Simulation summary

VRh3 in Pm-3m, +2.4% uniaxial strain along [001]; MS1; density of states within about 0.2 eV of the Fermi level: 0.498 states/eV per atom; mean Fermi velocity: 5.153 10⁵ m/s; energy relative to the unstrained cell: 10.88 meV/atom; uniaxial stress, positive in tension: 8.542 GPa
KNaLi2Be4Sb3P in Cm; mBEEF (remark: doubtful: it includes the strain energy of another functional's geometry); energy of mixing from KNaLi2Be4P4 and KNaLi2Be4Sb4 in the C2/m structure: 20.80 meV/atom
CrB-type TaB; r²SCAN (remark: without LO-TO splitting); highest zone-center phonon frequency: 605 cm-1
CdSn4O5 in I-4m2, on the lattice of CdZn4O5; GGA-PBEsol; density of states within about 0.2 eV of the Fermi level: 0.208 states/eV per atom
ordered GeS$_{0.5}$Te$_{0.5}$ in Pmn2$_{1}$; r²SCAN+rVV10; volume: 24.9 Å³/atom
PbP$_{2}$Te$_{4}$ in R$\bar{3}$m; rVV10; shear modulus (Hill average): 26.31 GPa; Young's modulus (Hill average): 65.32 GPa; elastic constant C11: 85.83 GPa; elastic constant C12: 20.00 GPa; elastic constant C13: 30.41 GPa; elastic constant C33: 51.97 GPa
AuRb$_{3}$SeS in R3c; GGA-PBEsol; bulk modulus: 18 GPa
Li$_{2}$H$_{6}$S$_{3}$O in Cm; r²SCAN+D3(BJ) (remark: doubtful); hole mass (harmonic mean over directions): 2.084 m_e
CuAg$_{2}$ in P4/mmm; MACE-MPA-0 (machine-learned potential); volume: 16.1 Å³/atom
Pd$_{3}$AuW$_{2}$ in Pmm2, +1.6% uniaxial strain along [001]; EAM (force field); volume: 16.5 Å³/atom
YIr2B2C in I4/mmm; r²SCAN-L; density of states within about 0.2 eV of the Fermi level: 0.334 states/eV per atom
SnAlInLa in Pmmm; PET-OMAD-S (machine-learned potential); formation energy: -0.45 eV/atom
ZrTeS4 in C2/m; DFT-LDA (remark: doubtful); mean electron effective mass: 0.26 m_e
ScZr in Pmma, 3 + 3 superlattice; r²SCAN (remark: doubtful); phonon-limited resistivity at 300 K: 132.1 μΩ cm
In$_{6}$Ir in P4/mmm, at 4 GPa; r²SCAN (remark: without LO-TO splitting); highest zone-center phonon frequency: 176 cm-1
YAlF6 in Fm-3m; HSE; density: 3.037 g/cm³; mean distance to the nearest neighbour: 1.853 Å; lattice constant a: 7.951 Å; mean distance from the Al site to its 6 nearest neighbours: 1.808 Å